Simulation summary

Q: What does DD-PBE0 on HSE06 geometries give for Fe on the Ga site (FeGa) in wurtzite GaN (charge -1, spin 2, about Cs symmetry, nucleus: Ga with 4 N at 1.91 to 1.96 Å, 3.17 Å from the atom with the most spin, mean of 2 alike)?
A: The ⁶⁹Ga nuclear quadrupole coupling eQV_zz/h is -12.3 MHz and the net unpaired spin inside the atomic Voronoi polyhedron is 0.009 electrons.

Q: What does HSE06 give for N on the O site neighboring the H interstitial (N(O)–H(i)) in beta-Ga2O3 in C2/m, no. 12 (charge +1, spin 1/2, on the O site with 3 Ga at a mean 1.87 Å, about C1 symmetry, nucleus: Ga with 3 O at 1.80 to 1.94 Å and 1 N at 1.87 Å, 1.87 Å from the atom with the most spin) (remark: this charge is never the stable one)?
A: The ⁶⁹Ga nuclear quadrupole coupling eQV_zz/h is 43.3 MHz, the ηQ is 0.28, the net unpaired spin inside the atomic Voronoi polyhedron is -0.001 electrons, the s-projected spin magnetization within the atom's PAW sphere is -0.008 electrons, the spin-up minus spin-down p occupation in the atom's PAW sphere is -0.010 electrons and the d-orbital spin population in the atom's PAW sphere is 0.010 electrons.